Relaxed structures from a DFT study of atomic H adsorbed on Al/Ni-terminated NiAl(110) precovered with 6.4 O per nm²

They can include metastable forms and reference structures, such as a clean host or a free molecule. Learned potentials proposed many of the starting structures, and made any amorphous part.

A slab (Al32HNi32O6), relaxed in rev-vdW-DF2 with the first 32 atoms held:
71
Lattice="9.9787 0 0 -3.3262 9.408 0 0 0 20" pbc="T T F"
Ni 0 0 6
Al 2.495 0 6
Ni 4.989 0 6
Al 7.484 0 6
Al -0.832 2.352 6
Ni 1.663 2.352 6
Al 4.158 2.352 6
Ni 6.652 2.352 6
Ni -1.663 4.704 6
Al 0.832 4.704 6
Ni 3.326 4.704 6
Al 5.821 4.704 6
Al -2.495 7.056 6
Ni 0 7.056 6
Al 2.495 7.056 6
Ni 4.989 7.056 6
Al 0.832 1.176 8.037
Ni 3.326 1.176 8.037
Al 5.821 1.176 8.037
Ni 8.316 1.176 8.037
Ni 0 3.528 8.037
Al 2.495 3.528 8.037
Ni 4.989 3.528 8.037
Al 7.484 3.528 8.037
Al -0.832 5.88 8.037
Ni 1.663 5.88 8.037
Al 4.158 5.88 8.037
Ni 6.653 5.88 8.037
Ni -1.663 8.232 8.037
Al 0.832 8.232 8.037
Ni 3.326 8.232 8.037
Al 5.821 8.232 8.037
Al 2.452 0.021 10.043
Al 7.459 0.018 10.024
Al 4.134 2.369 10.035
Al 9.133 2.367 10.025
Al 5.787 4.737 10.043
Al 2.476 7.064 10.025
Al 7.46 7.073 9.96
Ni 4.986 0.024 10.07
Ni 6.628 2.347 10.071
Ni 1.643 2.368 10.119
Al 0.811 4.719 10.053
Ni 3.304 4.718 10.119
Ni 8.275 4.706 10.089
Ni -0.015 7.094 10.089
Ni 4.981 7.089 10.08
Ni 6.618 9.405 10.08
Ni 3.185 1.263 11.918
Ni 8.175 1.274 11.881
Ni 4.86 3.632 11.918
Ni 6.694 5.979 11.914
Ni -1.743 8.16 11.914
Ni 3.187 8.332 11.881
Ni -0.234 3.645 11.959
Ni 1.475 6.061 11.959
Al -0.887 5.919 12.154
Al 7.364 3.615 12.256
Al 0.71 8.316 12.256
Al 0.802 1.211 12.45
Al 2.397 3.597 12.442
Al 4.115 5.897 12.45
Al 5.758 8.276 12.412
Al 5.754 1.223 12.462
H 7.351 7.15 12.962
O 4.371 0.383 13.235
O 9.364 0.437 13.191
O 1.001 2.807 13.226
O 6.085 2.807 13.235
O 2.676 5.176 13.226
O 4.373 7.49 13.191

A slab (Al32HNi32O6), relaxed in rev-vdW-DF2 with the first 32 atoms held:
71
Lattice="9.9787 0 0 -3.3262 9.408 0 0 0 20" pbc="T T F"
Ni 0 0 6
Al 2.495 0 6
Ni 4.989 0 6
Al 7.484 0 6
Al -0.832 2.352 6
Ni 1.663 2.352 6
Al 4.158 2.352 6
Ni 6.652 2.352 6
Ni -1.663 4.704 6
Al 0.832 4.704 6
Ni 3.326 4.704 6
Al 5.821 4.704 6
Al -2.495 7.056 6
Ni 0 7.056 6
Al 2.495 7.056 6
Ni 4.989 7.056 6
Al 0.832 1.176 8.037
Ni 3.326 1.176 8.037
Al 5.821 1.176 8.037
Ni 8.316 1.176 8.037
Ni 0 3.528 8.037
Al 2.495 3.528 8.037
Ni 4.989 3.528 8.037
Al 7.484 3.528 8.037
Al -0.832 5.88 8.037
Ni 1.663 5.88 8.037
Al 4.158 5.88 8.037
Ni 6.653 5.88 8.037
Ni -1.663 8.232 8.037
Al 0.832 8.232 8.037
Ni 3.326 8.232 8.037
Al 5.821 8.232 8.037
Al 2.471 0.024 10.019
Al 7.476 0.007 10.004
Al -0.839 2.371 10.039
Al 0.81 4.72 10.041
Al 5.793 4.713 9.993
Al 2.465 7.065 10.037
Al 7.434 7.065 10.008
Ni 4.999 0.035 10.072
Ni 9.957 0.016 10.073
Ni 6.637 2.341 10.079
Ni 1.654 2.37 10.108
Al 4.146 2.386 10.067
Ni 3.317 4.726 10.13
Ni 8.273 4.704 10.094
Ni -0.016 7.081 10.067
Ni 4.956 7.058 10.072
Ni 8.194 1.219 11.869
Ni 3.173 1.251 11.917
Ni 6.609 5.859 11.927
Ni -1.72 8.217 11.872
Ni 3.213 8.36 11.868
Ni -0.205 3.689 11.959
Ni 4.923 3.683 11.964
Ni 1.426 6.032 11.956
Al -0.974 5.971 12.203
Al 0.715 8.294 12.244
Al 7.425 3.552 12.263
Al 0.784 1.222 12.439
Al 5.731 1.185 12.443
Al 2.422 3.592 12.435
Al 4.046 5.971 12.44
Al 5.871 8.2 12.526
H 5.609 5.067 12.94
O 4.344 0.363 13.229
O 9.372 0.426 13.206
O 6.17 2.71 13.236
O 1.013 2.816 13.212
O 2.658 5.179 13.22
O 4.361 7.543 13.198

A slab (Al32HNi32O6), relaxed in rev-vdW-DF2 with the first 32 atoms held:
71
Lattice="9.9787 0 0 -3.3262 9.408 0 0 0 20" pbc="T T F"
Ni 0 0 6
Al 2.495 0 6
Ni 4.989 0 6
Al 7.484 0 6
Al -0.832 2.352 6
Ni 1.663 2.352 6
Al 4.158 2.352 6
Ni 6.652 2.352 6
Ni -1.663 4.704 6
Al 0.832 4.704 6
Ni 3.326 4.704 6
Al 5.821 4.704 6
Al -2.495 7.056 6
Ni 0 7.056 6
Al 2.495 7.056 6
Ni 4.989 7.056 6
Al 0.832 1.176 8.037
Ni 3.326 1.176 8.037
Al 5.821 1.176 8.037
Ni 8.316 1.176 8.037
Ni 0 3.528 8.037
Al 2.495 3.528 8.037
Ni 4.989 3.528 8.037
Al 7.484 3.528 8.037
Al -0.832 5.88 8.037
Ni 1.663 5.88 8.037
Al 4.158 5.88 8.037
Ni 6.653 5.88 8.037
Ni -1.663 8.232 8.037
Al 0.832 8.232 8.037
Ni 3.326 8.232 8.037
Al 5.821 8.232 8.037
Al 2.49 0.009 10.021
Al 7.463 0.027 10.019
Al 4.146 2.364 10.041
Al 9.128 2.374 10.029
Al 0.791 4.712 10.006
Al 5.79 4.721 10.049
Al 2.465 7.08 9.999
Al 7.458 7.069 10.039
Ni 0.006 0.032 10.077
Ni 4.988 0.002 10.105
Ni 1.644 2.337 10.072
Ni 6.635 2.378 10.112
Ni 3.284 4.693 10.062
Ni 8.287 4.719 10.105
Ni -0.032 7.068 10.066
Ni 4.978 7.091 10.078
Ni 3.171 1.26 11.888
Ni 8.172 1.291 11.898
Ni -0.132 3.65 11.911
Ni 1.614 5.906 11.857
Ni -1.789 8.35 11.886
Ni 3.272 8.257 11.921
Ni 4.748 3.688 11.966
Ni 6.421 6.054 11.956
Al 4.003 5.968 12.159
Al 2.377 3.618 12.271
Al 5.69 8.329 12.273
Al 7.378 3.599 12.431
Al -0.893 5.92 12.44
Al 0.759 1.239 12.462
Al 5.761 1.221 12.463
Al 0.844 8.23 12.487
O 4.346 0.441 13.206
O 9.349 0.411 13.223
O 1.087 2.82 13.236
O 5.981 2.82 13.224
O 7.646 5.187 13.201
O -0.613 7.503 13.199
H 3.984 7.878 13.246

A slab (Al32HNi32O6), relaxed in rev-vdW-DF2 with the first 32 atoms held:
71
Lattice="9.9787 0 0 -3.3262 9.408 0 0 0 20" pbc="T T F"
Ni 0 0 6
Al 2.495 0 6
Ni 4.989 0 6
Al 7.484 0 6
Al -0.832 2.352 6
Ni 1.663 2.352 6
Al 4.158 2.352 6
Ni 6.652 2.352 6
Ni -1.663 4.704 6
Al 0.832 4.704 6
Ni 3.326 4.704 6
Al 5.821 4.704 6
Al -2.495 7.056 6
Ni 0 7.056 6
Al 2.495 7.056 6
Ni 4.989 7.056 6
Al 0.832 1.176 8.037
Ni 3.326 1.176 8.037
Al 5.821 1.176 8.037
Ni 8.316 1.176 8.037
Ni 0 3.528 8.037
Al 2.495 3.528 8.037
Ni 4.989 3.528 8.037
Al 7.484 3.528 8.037
Al -0.832 5.88 8.037
Ni 1.663 5.88 8.037
Al 4.158 5.88 8.037
Ni 6.653 5.88 8.037
Ni -1.663 8.232 8.037
Al 0.832 8.232 8.037
Ni 3.326 8.232 8.037
Al 5.821 8.232 8.037
Al 2.517 0.005 9.974
Ni 1.667 2.349 10.044
Al 4.136 2.32 9.967
Al 9.117 2.378 10.026
Al 0.816 4.716 10.015
Al 4.161 9.405 10.021
Ni 0.009 0.086 10.08
Ni 6.636 2.34 10.079
Ni -1.653 4.714 10.123
Ni 3.256 4.681 10.082
Al 5.811 4.696 10.066
Ni 4.985 7.035 10.13
Al -2.478 7.083 10.099
Al 2.499 7.052 10.053
Ni 1.678 9.391 10.083
Ni 0.022 7.078 10.156
Ni 4.875 3.367 11.831
Ni 8.39 1.105 11.927
Ni 3.329 1.186 11.909
Ni -0.075 3.607 11.866
Ni 1.624 5.853 11.921
Ni 3.474 8.179 11.935
Ni 6.489 5.958 12.01
Ni -1.639 8.5 11.95
Al 0.794 1.262 12.237
Al 4.132 5.821 12.227
Al 5.88 8.263 12.153
Al 7.408 3.539 12.366
Al -0.95 5.914 12.384
Al 0.818 8.253 12.467
Al 5.739 1.242 12.622
Al 2.586 3.447 12.666
H 2.571 0.089 12.979
O 7.231 1.995 13.246
O 1.042 2.743 13.222
O 2.251 8.985 13.23
O 2.908 5.076 13.294
O 7.732 5.051 13.264
O 0.345 6.739 13.254
